PBEsol predicts that KAgSe (space group P4/nmm) (+1.8% shear strain between [001] and [110]) has an energy relative to the unstrained structure of 0.322 meV per atom and a shear component of the stress tensor of 0.229 GPa.